First-principles data

We ran PBE0-D3(BJ)//ωB97X-D3(BJ) on the gas-phase reaction SiH2Cl2 + CH3C(O)OH → SiH2ClOC(CH3)(O) + HCl (remark: the same calculation in ωB97M-V missed its lab check on activation energies) and found that its enthalpy barrier at 298 K with respect to the free reactants on the singlet potential energy surface is 41.6 kJ/mol.
We ran PBE0-D3(BJ)//ωB97X-D3(BJ) on the gas-phase ligand exchange MoF5 + SiCl4 → MoClF4 + SiCl3F (remark: not checked against measurements) and found that its enthalpy of the doublet transition state relative to the separated reactants at 298 K is 32.2 kJ/mol.
We ran PW6B95-D3(BJ)//ωB97X-D3(BJ) on the gas-phase protolysis Co(EtCp)2 + HCOOH → Co(EtCp)(HCOO) + EtCpH (EtCpH: 1-ethylcyclopentadiene) (remark: the same calculation in ωB97M-V missed its lab check on activation energies; part of the path wasn't followed, so the barrier may be higher) and found that its enthalpy of the doublet transition state relative to the separated reactants at 298 K is 86.4 kJ/mol.
We ran PBE0-D3(BJ)//ωB97X-D3(BJ) on the gas-phase reaction SnHCl3 + H2 → SnH2Cl2 + HCl (remark: the same calculation in ωB97M-V missed its lab check on activation energies) and found that its enthalpy barrier at 298 K with respect to the free reactants on the singlet potential energy surface is 169.3 kJ/mol.
We ran PW6B95-D3(BJ)//ωB97X-D3(BJ) on the gas-phase ligand exchange Ni(CH2CHCH2)Cp + SiH2I2 → NiCpI + SiH2ICH2CHCH2 (remark: not checked against measurements) and found that its transition-state enthalpy relative to the separated reactants at 298 K for the triplet pathway is 69.5 kJ/mol.
When the gas-phase ligand exchange Ni(tmeda)Cl2 + SiH2I2 → Ni(tmeda)ClI + SiH2ClI (tmeda: tetramethylethylenediamine) is calculated with r²SCAN-D4//ωB97X-D3(BJ) (remark: not checked against measurements), the transition-state enthalpy relative to the separated reactants at 298 K for the triplet pathway is 29.0 kJ/mol.
We ran PW6B95-D3(BJ)//ωB97X-D3(BJ) on the gas-phase protolysis Pt(acac)2 + HN(CH3)2 → Pt(N(CH3)2)(acac) + Hacac (Hacac: acetylacetone (enol), acac: acetylacetonate) (remark: the same calculation in ωB97M-V missed its lab check on activation energies) and found that its enthalpy barrier at 298 K with respect to the free reactants on the singlet potential energy surface is 94.8 kJ/mol.
When the gas-phase reaction WBr4F + HF → WBr3F2 + HBr is calculated with PW6B95-D3(BJ)//ωB97X-D3(BJ) (remark: the same calculation in ωB97M-V missed its lab check on activation energies; strong spin-orbit coupling is left out), the enthalpy of the doublet transition state relative to the separated reactants at 298 K is 10.3 kJ/mol.
We ran r²SCAN-D4//ωB97X-D3(BJ) on the reaction Ir(C5H5)(cod) + CH3OH → Ir(CH3O)(cod) + C5H6 in the gas phase (cod: 1,5-cyclooctadiene) (remark: the same calculation in ωB97M-V missed its lab check on activation energies; the saddle lies below the separated products) and found that its enthalpy barrier at 298 K with respect to the free reactants on the singlet potential energy surface is 73.4 kJ/mol.
We ran PBE0-D3(BJ)//ωB97X-D3(BJ) on the formation of Ta(CH3)3Cl and CH3Cl from Ta(CH3)3Cl2 and CH3 via gas-phase abstraction (remark: the same calculation in ωB97M-V missed its lab check on activation energies; the saddle lies below the separated products; strong spin-orbit coupling is left out) and found that its enthalpy of the doublet transition state relative to the separated reactants at 298 K is 66.2 kJ/mol.
We ran CCSD(T)//ωB97X-D3(BJ) on the insertion channel of the gas-phase SiF2 + SiF4 reaction leading to SiF3SiF3 (remark: the same calculation in ωB97M-V missed its lab check on activation energies) and found that its enthalpy barrier at 298 K with respect to the free reactants on the singlet potential energy surface is 92.5 kJ/mol.
When the gas-phase abstraction Al(CH3CH(CH3)O)(CH3)2 + CF3 -> Al(CH3C(CH3)O)(CH3)2 + CHF3 is calculated with PW6B95-D3(BJ)//ωB97X-D3(BJ) (remark: the same calculation in ωB97M-V missed its lab check on activation energies), the enthalpy of the doublet transition state relative to the separated reactants at 298 K is -2.6 kJ/mol.